Calculated properties

r2SCAN gives an O vacancy holding one H (charge 0; as H on metal; the missing O was bonded to 3 Ga; nearest metals Ga at 1.8 Å, Ga at 1.8 Å, Ga at 2.4 Å, Ga at 3.4 Å and Ga at 3.5 Å) in non-crystalline In-Ga oxide of metal composition In:Ga = 1:5 (remark: not checked against measurements; a learned potential made the glass; this form is never the stable one in HSE06) a standard deviation of the whole ESR pattern from In, Ga and H hyperfine splittings of 185.9 mT, a standard deviation of the whole ESR pattern from In, Ga and H hyperfine splittings (without the nucleus that adds most) of 44.0 mT and a participation ratio of the spin (as a share of a cell of about 180 atoms) of 0.046.

LAK on r²SCAN geometries predicts that an O vacancy holding one H (charge 0; as H on metal; the missing O was bonded to 2 In and 1 Ga; nearest metals Ga at 1.7 Å, In at 1.9 Å, Ga at 3.3 Å, In at 3.4 Å and Zn at 3.7 Å) in low-density amorphous structure of InGaZnO4 at 4.75 grams per cubic centimetre (remark: not checked against measurements; a learned potential made the glass; this form is never the stable one in HSE06) has a standard deviation of the whole ESR pattern from In, Ga and H hyperfine splittings of 676.0 mT, a standard deviation of the whole ESR pattern from In, Ga and H hyperfine splittings (without the nucleus that adds most) of 24.3 mT and a participation ratio of the spin (as a share of a cell of about 170 atoms) of 0.022.

HSE06 on r²SCAN geometries predicts that an O vacancy (charge +1; the missing O was bonded to 4 Ga; nearest metals Ga at 1.7 Å, Ga at 2.1 Å, Ga at 2.2 Å, Ga at 2.3 Å and Ga at 3.3 Å) in a-Ga2O3 (remark: not checked against measurements; a learned potential made the glass; this form is never the stable one in HSE06) has a standard deviation of the whole ESR pattern from In, Ga and H hyperfine splittings of 107.3 mT, a standard deviation of the whole ESR pattern from In, Ga and H hyperfine splittings (without the nucleus that adds most) of 7.3 mT and a participation ratio of the spin (as a share of a cell of about 180 atoms) of 0.027.

r2SCAN gives an O vacancy holding one H (charge 0; as H on metal; the missing O was bonded to 3 In and 1 Ga; nearest metals In at 1.8 Å, In at 1.9 Å, In at 2.5 Å, In at 3.3 Å and In at 3.4 Å) in amorphous In-Ga-Zn oxide (In:Ga:Zn = 4:1:1) (remark: not checked against measurements; a learned potential made the glass; it may ionize in a larger cell; this form is never the stable one in HSE06) a standard deviation of the whole ESR pattern from In, Ga and H hyperfine splittings of 243.0 mT, a standard deviation of the whole ESR pattern from In, Ga and H hyperfine splittings (without the nucleus that adds most) of 163.7 mT and a participation ratio of the spin (as a share of a cell of about 170 atoms) of 0.059.

r2SCAN predicts that an O vacancy holding one H (charge 0; as H on metal; the missing O was bonded to 1 In and 2 Ga; nearest metals In at 1.8 Å, Ga at 1.9 Å, Ga at 2.4 Å, Zn at 2.8 Å and In at 3.0 Å) in a-In–Ga–Zn–O with cation ratio In:Ga:Zn = 2:3:1 (remark: not checked against measurements; a learned potential made the glass; this form is never the stable one in HSE06) has a standard deviation of the whole ESR pattern from In, Ga and H hyperfine splittings of 124.7 mT, a standard deviation of the whole ESR pattern from In, Ga and H hyperfine splittings (without the nucleus that adds most) of 65.8 mT and a participation ratio of the spin (as a share of a cell of about 170 atoms) of 0.053.

HSE06 on r²SCAN geometries predicts that an O vacancy (charge +1; the missing O was bonded to 1 In, 1 Ga and 1 Zn; nearest metals Zn at 2.1 Å, In at 2.4 Å, Ga at 2.4 Å, Ga at 2.6 Å and Zn at 3.2 Å) in amorphous In-Ga-Zn oxide (In:Ga:Zn = 3:2:1) (remark: not checked against measurements; a learned potential made the glass; this form is never the stable one in HSE06) has a standard deviation of the whole ESR pattern from In, Ga and H hyperfine splittings of 141.8 mT, a standard deviation of the whole ESR pattern from In, Ga and H hyperfine splittings (without the nucleus that adds most) of 49.7 mT and a participation ratio of the spin (as a share of a cell of about 170 atoms) of 0.045.

HSE06 on r²SCAN geometries gives an O vacancy holding one H (charge 0; as H on metal; the missing O was bonded to 3 Ga; nearest metals Ga at 1.9 Å, Ga at 1.9 Å, Ga at 2.0 Å, Ga at 3.3 Å and Ga at 3.3 Å) in a-In–Ga–Zn–O with cation ratio In:Ga:Zn = 1:3:2 (remark: not checked against measurements; a learned potential made the glass; it may ionize in a larger cell; this form is never the stable one in HSE06) a standard deviation of the whole ESR pattern from In, Ga and H hyperfine splittings of 150.4 mT, a standard deviation of the whole ESR pattern from In, Ga and H hyperfine splittings (without the nucleus that adds most) of 29.6 mT and a participation ratio of the spin (as a share of a cell of about 170 atoms) of 0.023.

r2SCAN gives an O vacancy (charge +1; the missing O was bonded to 3 In; nearest metals In at 1.9 Å, In at 2.1 Å, In at 2.7 Å, Zn at 3.2 Å and In at 3.6 Å) in a-In–Ga–Zn–O with cation ratio In:Ga:Zn = 3:1:1 (remark: not checked against measurements; a learned potential made the glass; this form is never the stable one in HSE06) a standard deviation of the whole ESR pattern from In, Ga and H hyperfine splittings of 263.5 mT, a standard deviation of the whole ESR pattern from In, Ga and H hyperfine splittings (without the nucleus that adds most) of 156.0 mT and a participation ratio of the spin (as a share of a cell of about 170 atoms) of 0.055.

r2SCAN gives an O vacancy (charge +1; the missing O was bonded to 1 In, 1 Ga and 1 Zn; nearest metals Ga at 1.9 Å, Zn at 2.0 Å, In at 2.9 Å, Ga at 3.1 Å and Ga at 3.2 Å) in a-In–Ga–Zn–O with cation ratio In:Ga:Zn = 1:2:1 (remark: not checked against measurements; a learned potential made the glass; this form is never the stable one in HSE06) a standard deviation of the whole ESR pattern from In, Ga and H hyperfine splittings of 91.8 mT, a standard deviation of the whole ESR pattern from In, Ga and H hyperfine splittings (without the nucleus that adds most) of 7.9 mT and a participation ratio of the spin (as a share of a cell of about 170 atoms) of 0.032.

r2SCAN gives an O vacancy holding one H (charge 0; as H on metal; the missing O was bonded to 3 In; nearest metals In at 1.6 Å, In at 2.1 Å, In at 2.4 Å, In at 3.1 Å and In at 3.8 Å) in a-In2O3 (remark: not checked against measurements; a learned potential made the glass; this form is never the stable one in HSE06) a standard deviation of the whole ESR pattern from In, Ga and H hyperfine splittings of 210.9 mT, a standard deviation of the whole ESR pattern from In, Ga and H hyperfine splittings (without the nucleus that adds most) of 132.0 mT and a participation ratio of the spin (as a share of a cell of about 180 atoms) of 0.063.

r2SCAN gives an O vacancy (charge +1; the missing O was bonded to 1 Ga and 2 Zn; nearest metals Ga at 1.9 Å, Zn at 2.2 Å, Zn at 2.3 Å, Zn at 3.3 Å and Zn at 3.4 Å) in non-crystalline Ga-Zn oxide of metal composition Ga:Zn = 1:2 (remark: not checked against measurements; a learned potential made the glass; this form is never the stable one in HSE06) a standard deviation of the whole ESR pattern from In, Ga and H hyperfine splittings of 55.8 mT, a standard deviation of the whole ESR pattern from In, Ga and H hyperfine splittings (without the nucleus that adds most) of 2.1 mT and a participation ratio of the spin (as a share of a cell of about 160 atoms) of 0.046.

HSE06 on r²SCAN geometries predicts that interstitial H (charge 0; as H on metal; nearest metals Zn at 1.7 Å, Zn at 1.8 Å, Zn at 3.0 Å, In at 3.6 Å and In at 3.7 Å) in a-In–Ga–Zn–O with cation ratio In:Ga:Zn = 3:1:2 (remark: not checked against measurements; a learned potential made the glass; the structure isn't a minimum in HSE06; this form is never the stable one in HSE06) has a standard deviation of the whole ESR pattern from In, Ga and H hyperfine splittings of 14.2 mT, a standard deviation of the whole ESR pattern from In, Ga and H hyperfine splittings (without the nucleus that adds most) of 11.8 mT and a participation ratio of the spin (as a share of a cell of about 170 atoms) of 0.048.

HSE06 on r²SCAN geometries predicts that an O vacancy (charge +1; the missing O was bonded to 2 In and 2 Ga; nearest metals Ga at 1.7 Å, In at 2.0 Å, In at 2.4 Å, Ga at 2.5 Å and Ga at 3.4 Å) in non-crystalline In-Ga oxide of metal composition In:Ga = 1:2 (remark: not checked against measurements; a learned potential made the glass; this form is never the stable one in HSE06) has a standard deviation of the whole ESR pattern from In, Ga and H hyperfine splittings of 130.5 mT, a standard deviation of the whole ESR pattern from In, Ga and H hyperfine splittings (without the nucleus that adds most) of 43.7 mT and a participation ratio of the spin (as a share of a cell of about 180 atoms) of 0.045.

LAK on r²SCAN geometries gives an O vacancy (charge +1; the missing O was bonded to 1 In, 1 Ga and 1 Zn; nearest metals Ga at 1.6 Å, Zn at 1.7 Å, In at 2.3 Å, Zn at 3.4 Å and In at 3.5 Å) in amorphous In-Ga-Zn oxide (In:Ga:Zn = 5:1:3) (remark: not checked against measurements; a learned potential made the glass; it may ionize in a larger cell; this form is never the stable one in HSE06) a standard deviation of the whole ESR pattern from In, Ga and H hyperfine splittings of 48.9 mT, a standard deviation of the whole ESR pattern from In, Ga and H hyperfine splittings (without the nucleus that adds most) of 12.1 mT and a participation ratio of the spin (as a share of a cell of about 170 atoms) of 0.052.

HSE06 on r²SCAN geometries predicts that an O vacancy holding one H (charge 0; as H on metal; the missing O was bonded to 1 Ga and 3 Zn; nearest metals Ga at 1.7 Å, Zn at 2.0 Å, Zn at 2.0 Å, Zn at 2.2 Å and Zn at 3.1 Å) in amorphous Ga-Zn oxide (Ga:Zn = 1:5) (remark: not checked against measurements; a learned potential made the glass; this form is never the stable one in HSE06) has a standard deviation of the whole ESR pattern from In, Ga and H hyperfine splittings of 64.4 mT, a standard deviation of the whole ESR pattern from In, Ga and H hyperfine splittings (without the nucleus that adds most) of 1.4 mT and a participation ratio of the spin (as a share of a cell of about 150 atoms) of 0.045.

HSE06 on r²SCAN geometries predicts that an O vacancy (charge +1; the missing O was bonded to 1 In and 2 Zn; nearest metals Zn at 1.8 Å, In at 2.0 Å, Zn at 2.3 Å, In at 3.1 Å and In at 3.6 Å) in amorphous In-Zn oxide (In:Zn = 5:1) (remark: not checked against measurements; a learned potential made the glass; it may ionize in a larger cell; this form is never the stable one in HSE06) has a standard deviation of the whole ESR pattern from In, Ga and H hyperfine splittings of 240.3 mT, a standard deviation of the whole ESR pattern from In, Ga and H hyperfine splittings (without the nucleus that adds most) of 13.5 mT and a participation ratio of the spin (as a share of a cell of about 170 atoms) of 0.049.

HSE06 on r²SCAN geometries predicts that interstitial H (charge 0; as H on metal; nearest metals Zn at 1.8 Å, Zn at 1.8 Å, In at 3.6 Å, In at 3.6 Å and Zn at 3.6 Å) in non-crystalline In-Zn oxide of metal composition In:Zn = 1:1 (remark: not checked against measurements; a learned potential made the glass; this form is never the stable one in HSE06) has a standard deviation of the whole ESR pattern from In, Ga and H hyperfine splittings of 16.8 mT, a standard deviation of the whole ESR pattern from In, Ga and H hyperfine splittings (without the nucleus that adds most) of 3.5 mT and a participation ratio of the spin (as a share of a cell of about 160 atoms) of 0.036.

LAK on r²SCAN geometries predicts that an O vacancy (charge +1; the missing O was bonded to 3 In; nearest metals In at 1.9 Å, In at 2.2 Å, In at 2.3 Å, Ga at 3.0 Å and Zn at 3.1 Å) in a-In–Ga–Zn–O with cation ratio In:Ga:Zn = 4:2:3 (remark: not checked against measurements; a learned potential made the glass; it may ionize in a larger cell; this form is never the stable one in HSE06) has a standard deviation of the whole ESR pattern from In, Ga and H hyperfine splittings of 234.1 mT, a standard deviation of the whole ESR pattern from In, Ga and H hyperfine splittings (without the nucleus that adds most) of 65.0 mT and a participation ratio of the spin (as a share of a cell of about 170 atoms) of 0.067.

r2SCAN gives an O vacancy (charge +1; the missing O was bonded to 4 Zn; nearest metals Zn at 1.8 Å, Zn at 1.9 Å, Zn at 2.0 Å, Zn at 2.5 Å and Zn at 3.2 Å) in amorphous In-Zn oxide (In:Zn = 1:5) (remark: not checked against measurements; a learned potential made the glass; this form is never the stable one in HSE06) a standard deviation of the whole ESR pattern from In, Ga and H hyperfine splittings of 3.1 mT, a standard deviation of the whole ESR pattern from In, Ga and H hyperfine splittings (without the nucleus that adds most) of 2.2 mT and a participation ratio of the spin (as a share of a cell of about 150 atoms) of 0.087.

LAK on r²SCAN geometries gives an O vacancy (charge +1; the missing O was bonded to 2 Ga and 1 Zn; nearest metals Ga at 1.8 Å, Zn at 2.0 Å, Ga at 2.7 Å, Ga at 3.2 Å and Ga at 3.7 Å) in non-crystalline Ga-Zn oxide of metal composition Ga:Zn = 5:1 (remark: not checked against measurements; a learned potential made the glass; this form is never the stable one in HSE06) a standard deviation of the whole ESR pattern from In, Ga and H hyperfine splittings of 105.7 mT, a standard deviation of the whole ESR pattern from In, Ga and H hyperfine splittings (without the nucleus that adds most) of 2.5 mT and a participation ratio of the spin (as a share of a cell of about 170 atoms) of 0.031.

HSE06 on r²SCAN geometries gives an O vacancy (charge +1; the missing O was bonded to 4 Zn; nearest metals Zn at 1.9 Å, Zn at 1.9 Å, Zn at 2.7 Å, Zn at 2.7 Å and Zn at 3.4 Å) in a-In–Ga–Zn–O with cation ratio In:Ga:Zn = 1:1:4 (remark: not checked against measurements; a learned potential made the glass; it may ionize in a larger cell; this form is never the stable one in HSE06) a standard deviation of the whole ESR pattern from In, Ga and H hyperfine splittings of 13.0 mT, a standard deviation of the whole ESR pattern from In, Ga and H hyperfine splittings (without the nucleus that adds most) of 9.3 mT and a participation ratio of the spin (as a share of a cell of about 160 atoms) of 0.048.

r2SCAN predicts that an O vacancy (charge +1; the missing O was bonded to 2 Ga and 1 Zn; nearest metals Ga at 1.9 Å, Zn at 1.9 Å, Ga at 2.5 Å, Zn at 3.0 Å and Ga at 3.4 Å) in non-crystalline Ga-Zn oxide of metal composition Ga:Zn = 1:1 (remark: not checked against measurements; a learned potential made the glass; this form is never the stable one in HSE06) has a standard deviation of the whole ESR pattern from In, Ga and H hyperfine splittings of 69.1 mT, a standard deviation of the whole ESR pattern from In, Ga and H hyperfine splittings (without the nucleus that adds most) of 1.1 mT and a participation ratio of the spin (as a share of a cell of about 160 atoms) of 0.041.

r2SCAN gives an O vacancy (charge +1; the missing O was bonded to 1 In and 2 Ga; nearest metals Ga at 1.9 Å, Ga at 2.0 Å, In at 2.5 Å, In at 2.9 Å and Ga at 3.2 Å) in non-crystalline In-Ga oxide of metal composition In:Ga = 1:1 (remark: not checked against measurements; a learned potential made the glass; it may ionize in a larger cell; this form is never the stable one in HSE06) a standard deviation of the whole ESR pattern from In, Ga and H hyperfine splittings of 59.8 mT, a standard deviation of the whole ESR pattern from In, Ga and H hyperfine splittings (without the nucleus that adds most) of 28.2 mT and a participation ratio of the spin (as a share of a cell of about 180 atoms) of 0.049.

LAK on r²SCAN geometries gives interstitial H (charge 0; as H on metal; nearest metals Zn at 1.7 Å, Ga at 1.9 Å, Ga at 2.6 Å, Zn at 2.8 Å and Ga at 3.4 Å) in non-crystalline Ga-Zn oxide of metal composition Ga:Zn = 2:1 (remark: not checked against measurements; a learned potential made the glass; the structure isn't a minimum in HSE06; this form is never the stable one in HSE06) a standard deviation of the whole ESR pattern from In, Ga and H hyperfine splittings of 16.7 mT, a standard deviation of the whole ESR pattern from In, Ga and H hyperfine splittings (without the nucleus that adds most) of 5.4 mT and a participation ratio of the spin (as a share of a cell of about 170 atoms) of 0.044.

HSE06 on r²SCAN geometries predicts that an O vacancy (charge +1; the missing O was bonded to 1 In and 2 Ga; nearest metals Ga at 1.8 Å, Ga at 2.1 Å, In at 2.3 Å, In at 3.1 Å and In at 3.5 Å) in amorphous In-Ga oxide (In:Ga = 2:1) (remark: not checked against measurements; a learned potential made the glass; it may ionize in a larger cell; this form is never the stable one in HSE06) has a standard deviation of the whole ESR pattern from In, Ga and H hyperfine splittings of 112.8 mT, a standard deviation of the whole ESR pattern from In, Ga and H hyperfine splittings (without the nucleus that adds most) of 62.3 mT and a participation ratio of the spin (as a share of a cell of about 180 atoms) of 0.042.

HSE06 on r²SCAN geometries gives interstitial H (charge 0; as H on metal; nearest metals Zn at 1.7 Å, In at 2.2 Å, In at 2.8 Å, In at 3.0 Å and Ga at 3.2 Å) in amorphous In-Ga-Zn oxide (In:Ga:Zn = 10:1:1) (remark: not checked against measurements; a learned potential made the glass; the structure isn't a minimum in HSE06; this form is never the stable one in HSE06) a standard deviation of the whole ESR pattern from In, Ga and H hyperfine splittings of 25.3 mT, a standard deviation of the whole ESR pattern from In, Ga and H hyperfine splittings (without the nucleus that adds most) of 19.5 mT and a participation ratio of the spin (as a share of a cell of about 180 atoms) of 0.033.

HSE06 on r²SCAN geometries gives an O vacancy (charge +1; the missing O was bonded to 2 In and 2 Zn; nearest metals In at 2.0 Å, Zn at 2.1 Å, In at 2.2 Å, Zn at 2.6 Å and Ga at 3.6 Å) in a-In–Ga–Zn–O with cation ratio In:Ga:Zn = 5:1:6 (remark: not checked against measurements; a learned potential made the glass; this form is never the stable one in HSE06) a standard deviation of the whole ESR pattern from In, Ga and H hyperfine splittings of 428.6 mT, a standard deviation of the whole ESR pattern from In, Ga and H hyperfine splittings (without the nucleus that adds most) of 28.1 mT and a participation ratio of the spin (as a share of a cell of about 160 atoms) of 0.031.

LAK on r²SCAN geometries gives an O vacancy (charge +1; the missing O was bonded to 1 In and 2 Ga; nearest metals Ga at 1.7 Å, In at 2.1 Å, Ga at 2.1 Å, Ga at 3.2 Å and In at 3.2 Å) in amorphous In-Ga oxide (In:Ga = 3:1) (remark: not checked against measurements; a learned potential made the glass; this form is never the stable one in HSE06) a standard deviation of the whole ESR pattern from In, Ga and H hyperfine splittings of 74.9 mT, a standard deviation of the whole ESR pattern from In, Ga and H hyperfine splittings (without the nucleus that adds most) of 43.9 mT and a participation ratio of the spin (as a share of a cell of about 180 atoms) of 0.046.

r2SCAN predicts that an O vacancy (charge +1; the missing O was bonded to 1 In, 1 Ga and 1 Zn; nearest metals Ga at 1.7 Å, In at 2.0 Å, Zn at 2.5 Å, Ga at 3.2 Å and Ga at 3.5 Å) in amorphous In-Ga-Zn oxide (In:Ga:Zn = 1:4:1) (remark: not checked against measurements; a learned potential made the glass; this form is never the stable one in HSE06) has a standard deviation of the whole ESR pattern from In, Ga and H hyperfine splittings of 194.5 mT, a standard deviation of the whole ESR pattern from In, Ga and H hyperfine splittings (without the nucleus that adds most) of 30.8 mT and a participation ratio of the spin (as a share of a cell of about 170 atoms) of 0.049.

LAK on r²SCAN geometries gives an O vacancy (charge +1; the missing O was bonded to 3 In and 1 Zn; nearest metals In at 2.0 Å, Zn at 2.1 Å, In at 2.3 Å, In at 2.3 Å and In at 3.7 Å) in a-In–Ga–Zn–O with cation ratio In:Ga:Zn = 2:1:1 (remark: not checked against measurements; a learned potential made the glass; it may ionize in a larger cell; this form is never the stable one in HSE06) a standard deviation of the whole ESR pattern from In, Ga and H hyperfine splittings of 147.7 mT, a standard deviation of the whole ESR pattern from In, Ga and H hyperfine splittings (without the nucleus that adds most) of 72.6 mT and a participation ratio of the spin (as a share of a cell of about 170 atoms) of 0.113.